HISS predicts that a C vacancy with added 3 H near the interface of nitrided SiO2 on the polar faces of 4H-SiC (3.8 Å into 4H-SiC from interface 1, Si face (0001) of 4H-SiC against nitrided SiO2) (remark: one site in one model; shallow levels aren't counted) has a stable charge state q at E_F = E_V (4H-SiC) of 3 e and a stable charge state at the CBM of 4H-SiC of -1 e.